When Al3AcEuO7 (P2_1, No. 4) is calculated with DFT-r2SCAN, the energy separation between the spin-up and spin-down valence band maxima is 4.74 eV and the energy of the other spin channel's band edge above the conduction band minimum is 0.09 eV.
When TiCr2O5 (Cmcm, No. 63) is calculated with r2SCAN+U, the energy separation between the spin-up and spin-down valence band maxima is 1.97 eV and the energy of the other spin channel's band edge above the conduction band minimum is 0.08 eV.
We ran r2SCAN+U on MnNiFr2F6 (R3m, No. 160) and found that its energy separation between the spin-up and spin-down valence band maxima is 0.35 eV and its energy of the other spin channel's band edge above the conduction band minimum is 0.61 eV.
We ran r2SCAN+rVV10 on C12H16N4NiO4S (C2/c, No. 15) and found that its energy separation between the spin-up and spin-down valence band maxima is 0.33 eV and its energy of the other spin channel's band edge above the conduction band minimum is 0.70 eV.
When Ca2AlF8 (C2/m) is calculated with DFT-r2SCAN, the energy separation between the spin-up and spin-down valence band maxima is 0.05 eV and the energy of the other spin channel's band edge above the conduction band minimum is 7.99 eV.
We ran r2SCAN+rVV10 on Cs3NbBr7 (Cm) and found that its energy separation between the spin-up and spin-down valence band maxima is 1.45 eV and its energy of the other spin channel's band edge above the conduction band minimum is 0.48 eV.
When CaCr3O(PO4)3 (P21/m) is calculated with r2SCAN+U, the energy separation between the spin-up and spin-down valence band maxima is 0.57 eV and the energy of the other spin channel's band edge above the conduction band minimum is 0.00 eV.
We ran DFT-r2SCAN on Ba2ZnP6O28 (C2/c, No. 15) and found that its energy separation between the spin-up and spin-down valence band maxima is 0.00 eV and its energy of the other spin channel's band edge above the conduction band minimum is 3.15 eV.
We ran r2SCAN+U on CaAg2CrF8 (P2/m) and found that its energy separation between the spin-up and spin-down valence band maxima is 0.51 eV and its energy of the other spin channel's band edge above the conduction band minimum is 3.39 eV.
When V2MgO4 (P1, No. 1) is calculated with r2SCAN+U, the energy separation between the spin-up and spin-down valence band maxima is 0.08 eV and the energy of the other spin channel's band edge above the conduction band minimum is 0.08 eV.
When CeSc(BO3)2 (R-3) is calculated with r2SCAN+U, the energy separation between the spin-up and spin-down valence band maxima is 2.42 eV and the energy of the other spin channel's band edge above the conduction band minimum is 0.69 eV.
When VNbCl6 (P-31m, No. 162) is calculated with r2SCAN+U+rVV10, the energy separation between the spin-up and spin-down valence band maxima is 0.45 eV and the energy of the other spin channel's band edge above the conduction band minimum is 0.30 eV.
When TaGdNaKO5 (P4/nmm, No. 129) is calculated with DFT-r2SCAN, the energy separation between the spin-up and spin-down valence band maxima is 0.57 eV and the energy of the other spin channel's band edge above the conduction band minimum is 0.18 eV.
When FeSrTeO6 (C2, No. 5) is calculated with r2SCAN+U, the energy separation between the spin-up and spin-down valence band maxima is 0.89 eV and the energy of the other spin channel's band edge above the conduction band minimum is 1.25 eV.
We ran r2SCAN+U on UCs2Cl6 (P-3m1, No. 164) and found that its energy separation between the spin-up and spin-down valence band maxima is 1.56 eV and its energy of the other spin channel's band edge above the conduction band minimum is 0.92 eV.
When Ni7Ba2F18 (P-1, No. 2) is calculated with r2SCAN+U, the energy separation between the spin-up and spin-down valence band maxima is 0.06 eV and the energy of the other spin channel's band edge above the conduction band minimum is 0.27 eV.
When Co2MnFe3(PO4)6 (R3) is calculated with r2SCAN+U, the energy separation between the spin-up and spin-down valence band maxima is 0.09 eV and the energy of the other spin channel's band edge above the conduction band minimum is 1.21 eV.
We ran r2SCAN+U+rVV10 on CuSb2Xe2F16 (P2_1/c, No. 14) and found that its energy separation between the spin-up and spin-down valence band maxima is 0.02 eV and its energy of the other spin channel's band edge above the conduction band minimum is 0.99 eV.
When Mn6MgBa10O24F2 (P1, No. 1) is calculated with r2SCAN+U, the energy separation between the spin-up and spin-down valence band maxima is 1.60 eV and the energy of the other spin channel's band edge above the conduction band minimum is 0.99 eV.
When Pu2SrSe4 (Cmcm, No. 63) is calculated with r2SCAN+rVV10, the energy separation between the spin-up and spin-down valence band maxima is 0.00 eV and the energy of the other spin channel's band edge above the conduction band minimum is 0.18 eV.
When NbVF6 (P-1) is calculated with r2SCAN+U, the energy separation between the spin-up and spin-down valence band maxima is 5.79 eV and the energy of the other spin channel's band edge above the conduction band minimum is 0.55 eV.
When CrFeRbF6 (C2, No. 5) is calculated with r2SCAN+U, the energy separation between the spin-up and spin-down valence band maxima is 1.44 eV and the energy of the other spin channel's band edge above the conduction band minimum is 0.78 eV.
When Mo4GaTe8 (F-43m, No. 216) is calculated with r2SCAN+rVV10, the energy separation between the spin-up and spin-down valence band maxima is 0.15 eV and the energy of the other spin channel's band edge above the conduction band minimum is 0.60 eV.
We ran DFT-r2SCAN on EuBa8B6N12 (Pm-3m, No. 221) and found that its energy separation between the spin-up and spin-down valence band maxima is 2.08 eV and its energy of the other spin channel's band edge above the conduction band minimum is 0.01 eV.